First-principles data

At the HSE06 level, triclinic ZnTaO3 (#2) shows a calculated least direct gap of 2.95 eV.